Calculated properties

full-Heusler MnCo2Si, Sb-on-Si substitution (Sb_Si), 1/8 substitution by LDA → density of states within about 0.4 eV of the Fermi level 0.568 states/eV per atom, spin polarisation near the Fermi level 6.28 %, largest spin moment on one atom 2.919 μB
triclinic SrAu3Si2 in #2 by HISS → density of states within about 0.4 eV of the Fermi level 0.303 states/eV per atom
monoclinic La3Ru2Sn7 in #10, neutral missing La atom (v_La) (next to 4 Ru and 10 Sn), 24-atom supercell by optB88-vdW → density of states within about 0.4 eV of the Fermi level 0.580 states/eV per atom
tetragonal NbMoSn4 in #140 by OFR2 → density of states within about 0.4 eV of the Fermi level 0.597 states/eV per atom
orthorhombic HfFe5B2 in #71, neutral missing Fe atom (v_Fe) (10-fold site), 24-atom supercell by PBEsol → density of states within about 0.4 eV of the Fermi level 0.728 states/eV per atom, spin polarisation near the Fermi level -7.38 %, net spin moment of the cell 24.3 μB, largest spin moment on one atom 1.861 μB
HfZr3P4 in P3m1 by r2SCAN-L → density of states within about 0.4 eV of the Fermi level 0.315 states/eV per atom
tetragonal TiAu4Zn3 in #123, Cd-on-Au substitution (Cd_Au), 1/16 substitution by HISS (remark: doubtful: it relaxed to a cell whose proportions differ from the given one's by over 8%) → density of states within about 0.4 eV of the Fermi level 0.341 states/eV per atom
HfIr2Zn in Fm-3m, neutral Hf vacancy, 32-atom cell by PBEsol (remark: doubtful) → density of states within about 0.4 eV of the Fermi level 0.322 states/eV per atom
tetragonal Ni2ZrGe2 in #129, Al-on-Ge substitution (Al_Ge) (5-fold site), 1/16 substitution by r²SCAN → density of states within about 0.4 eV of the Fermi level 0.511 states/eV per atom
rhombohedral Sn4SbP2 in #166 by PBEsol → density of states within about 0.4 eV of the Fermi level 0.381 states/eV per atom
orthorhombic Ta2RuRhGaAl in #38 by r²SCAN → density of states within about 0.4 eV of the Fermi level 0.421 states/eV per atom, shear modulus (Hill average) 66.83 GPa, Young's modulus (Hill average) 181.7 GPa, energy of mixing from Ta2Rh2GaAl and Ta2Ru2GaAl in the P-6m2 structure -15.65 meV/atom, Poisson's ratio (Hill average) 0.360, longitudinal speed of sound in a polycrystal 5.014 km/s
TiNiAl5 in R3m, Ta substituting for Ti, 1 in 4 by r²SCAN → density of states within about 0.4 eV of the Fermi level 0.469 states/eV per atom
trigonal ZrTi3V8 in #156 by HSE06 (remark: doubtful: it relaxed to a cell whose proportions differ from the given one's by over 8%) → density of states within about 0.4 eV of the Fermi level 0.977 states/eV per atom
monoclinic ScHf4N5 in #12 by optB86b-vdW → density of states within about 0.4 eV of the Fermi level 0.268 states/eV per atom
tetragonal LaCuPdSb2 in #129, neutral missing Sb atom (v_Sb) (4-fold site), 40-atom supercell by PBEsol → density of states within about 0.4 eV of the Fermi level 0.412 states/eV per atom
orthorhombic ZrCoSi in #62 by MS-PBEl → density of states within about 0.4 eV of the Fermi level 0.661 states/eV per atom
orthorhombic Ti5Mo3N4 in #25 by GAM → density of states within about 0.4 eV of the Fermi level 0.668 states/eV per atom
La2Rh3CuGa4 in P-4m2, In substituting for Ga (site 2 of 3), 1 in 16 by PBEsol → density of states within about 0.4 eV of the Fermi level 0.688 states/eV per atom
rhombohedral silver indium selenide (AgInSe2) in #166, Cu-on-In substitution (Cu_In), 1/7 substitution by PBEsol → density of states within about 0.4 eV of the Fermi level 0.401 states/eV per atom
tetragonal Mg2NiAg in #123 by LDA → density of states within about 0.4 eV of the Fermi level 0.410 states/eV per atom
trigonal Ag3Al5 in #156, Zn-on-Ag substitution (Zn_Ag) (site 2 of 6), doped with 16.7% zinc by PBEsol → density of states within about 0.4 eV of the Fermi level 0.361 states/eV per atom
cubic RhPtSi in #216 by r²SCAN → density of states within about 0.4 eV of the Fermi level 0.314 states/eV per atom
orthorhombic Pd3Cu3Ga2 in #47, neutral Pd antisite on the Ga site (Pd_Ga), 32-atom supercell by r²SCAN → density of states within about 0.4 eV of the Fermi level 0.266 states/eV per atom
monoclinic Ce2AuP2O in #12 by PBEsol → density of states within about 0.4 eV of the Fermi level 2.470 states/eV per atom, spin polarisation near the Fermi level 56.60 %, largest spin moment on one atom 0.626 μB
ZrPtIn5 in P4/mmm, neutral In vacancy (11-fold site), 28-atom cell by HSE06 → density of states within about 0.4 eV of the Fermi level 0.332 states/eV per atom
tetragonal Nb4W5Mo in #123, Ta-on-Nb substitution (Ta_Nb) (site 1 of 2), doped with 25% tantalum by r²SCAN → density of states within about 0.4 eV of the Fermi level 0.562 states/eV per atom
monoclinic PdNi4Cu3 in #13 by r2SCAN+rVV10 → density of states within about 0.4 eV of the Fermi level 0.868 states/eV per atom, spin polarisation near the Fermi level -62.60 %, largest spin moment on one atom 0.722 μB
ZrTiTa2Si8 in Pmm2, Mn substituting for Ti, 1 in 4 by r2SCAN+rVV10 → density of states within about 0.4 eV of the Fermi level 0.351 states/eV per atom, spin polarisation near the Fermi level -3.20 %, net spin moment of the cell 3.663 μB, largest spin moment on one atom 3.235 μB
cubic AgCu2 in #227, neutral missing Cu atom (v_Cu), 24-atom supercell by BEEF-vdW → density of states within about 0.4 eV of the Fermi level 0.301 states/eV per atom
tetragonal TiTa2Nb5 in #139, neutral Nb antisite on the Ti site (Nb_Ti), 32-atom supercell by TASK → density of states within about 0.4 eV of the Fermi level 1.357 states/eV per atom
triclinic Sn6As2Se3S in #2, neutral missing As atom (v_As), 36-atom supercell by PBEsol → density of states within about 0.4 eV of the Fermi level 0.339 states/eV per atom
monoclinic Cu4PbGeS4Se2 in #8 by LDA → density of states within about 0.4 eV of the Fermi level 0.331 states/eV per atom